Within PBE, orthorhombic IrCu3Al8 in C222 ((001) in-plane biaxial strain of +1%) (remark: doubtful) is found to have a ΔE vs. the undeformed cell of 1.765 meV/atom.
Within MACE-MPA-0 (machine-learned potential), SrHfMn2Ga10 in Pmmm (+1.2% biaxial strain in the (001) plane) is found to have a ΔE vs. the undeformed cell of 2.263 meV/atom and an average in-plane normal stress (+ tensile, − compressive) of 1.594 GPa.